DFT results

Formula; Space group; Case; Functional; Remark; Result
NbV3O10; Pm; -; GGA-PBEsol; doubtful: it includes the strain energy of another functional's geometry; enthalpy of mixing ΔH_mix from the Pmmn end members V₂O₅ and Nb₂O₅ 16.66 meV/atom
Hf₅Si₃; P3̄1m; Pd dopant on a Hf site (PdHf) (15-fold site), 1/30 substitution; HSE06 hybrid DFT; -; average DOS within approximately ±0.4 eV of the Fermi level 0.365 states/eV per atom
AuCu3-type UIr₃(111); -; thickness t = 9.2 Å; HSE06 hybrid DFT; doubtful: it includes the strain energy of another functional's geometry; surface energy σ 2.4 J/m2
LaTiSb2; P4/nmm; -; r2SCAN meta-GGA; -; V/N 27 Å³ per atom
Ga₆AlInAs₇Sb; Cm; -; GGA-PBEsol; -; V/N 24 Å³ per atom
VS(112̄0); P6̄m2; thickness t = 10.9 Å; r2SCAN meta-GGA; doubtful; magnetic moment per atom 0.3 μB per atom
Zn₃Cd₃SnGe₅As₁₂; P1; -; r2SCAN meta-GGA; -; mean interatomic distance between tin and its 4 nearest neighbouring atoms 2.606 Å
In₈As₃Sb₅; Cm; Si dopant on an As site (SiAs) (site 2 of 3), 1/9 substitution; r2SCAN meta-GGA; -; energy of substitution 1.5 eV
Rb₂TeO₂F₄; -; (110) surface slab, ~10 Å slab cut parallel to {10-10} of the hexagonal parent structure, with Cs occupying the outermost Rb sites; HISS; -; E_vac − E_VBM 7.4 eV
glaserite-type Rb₃NaRu₂O₈; -; neutral Na self-interstitial (Naᵢ), simulation box of 28 atoms; HSE06 hybrid DFT; doubtful; calculated largest spacing between adjacent energy levels near the Fermi level 0.710 eV
CaCuTeF; P4/nmm; -; GGA-PBEsol; -; conduction-band effective mass 0.24 m_0
ZrPtSi; Pnma; -; PET-OMat-S (machine-learned potential); -; E_f -1.2 eV atom⁻¹